Simulation summary

Compound; Space group; Case; Functional; Remark; Substitution energy [eV]
NiSi2; Fm-3m; Mg substituting for Ni, 1 in 16; PBEsol; -; 3.9
MnSc3S6; R3, no. 146; Pb_Sc (site 1 of 3), substitution level 1/9; r2SCAN; -; 4.7
antiperovskite SnBa3O; Pm-3m, no. 221; S_O, substitution level 1/8; r2SCAN+rVV10; -; 2.1
MgTiPdIn; P4mm; Ge substituting for In, 1 in 8; vdW-DF-C09; doubtful: it includes the strain energy of another functional's geometry; -0.2
Ge2S3Se; Cm; I substituting for Se, 1 in 6; PBEsol+D3(BJ); doubtful: it includes the strain energy of another functional's geometry; -0.1
CrB-type zirconium monosilicide; -; Ge_Si, substitution level 1/12; vdW-DF2; doubtful: it includes the strain energy of another functional's geometry; 0.3
MoW2Se2Te4; P-6m2, no. 187; Nb_Mo, substitution level 1/4; HSE06; doubtful: it includes the strain energy of another functional's geometry; -1.1
Y3Sc2GaN6; Cm; P substituting for N (next to 2 Ga, 3 Sc and 1 Y), 1 in 18; LDA; doubtful: it includes the strain energy of another functional's geometry; 1.1
SrNbIr; P4/nmm; W substituting for Nb, 1 in 8; rev-vdW-DF2; doubtful: it includes the strain energy of another functional's geometry; 0.8
Ti; C2/m; Sc substituting for Ti (site 1 of 2), 1 in 36; r2SCAN+SOC; doubtful: it includes the strain energy of another functional's geometry; 0.4
Ti5Ni4P4; P-1; Co substituting for Ni, 1 in 8; HSE06; -; 0.8
Ga7As2Sb5; Cm, no. 8; Ge_Sb (site 5 of 5), substitution level 1/15; r2SCAN; -; 0.6
Ca2OsInO6; P21/c; Ga substituting for In, 1 in 4; PBEsol; not the ground state; -0.6
Ta3AsP2; P-6m2, no. 187; S_P, substitution level 1/8; SOGGA; -; -0.2
In2ZnS2Se2; P1, no. 1; I_Se (site 2 of 2), substitution level 1/10; SCAN+rVV10; doubtful: it includes the strain energy of another functional's geometry; 1.4
Ta2Nb4C3N3; P-3m1; O substituting for N (next to 6 Ta), 1 in 12; HSE06; -; -1.1